Computed values

At the r2SCAN+rVV10 level, the reaction Hf-O + CH3OH → Hf-OCH3 + H-O of one molecule with one Hf-O bond in HfSiO4 (amorphous) (one representative 2.11 Å bond, the attacked hafnium having 6 O neighbours and the leaving O having 1 Si and 2 Hf neighbours at 92° and 135° from the bond, in the reacted configuration) (remark: a learned potential made the glass; other bonds change too; the attacked bond doesn't fully break) shows a Bader atomic charge Q of the attacked hafnium centre of 2.66 e, a q_Bader(leaving O) of -1.44 e, a QTAIM charge of the molecule's O atom of -1.26 e and a net atomic charge of the transferred H from Bader analysis of 0.64 e.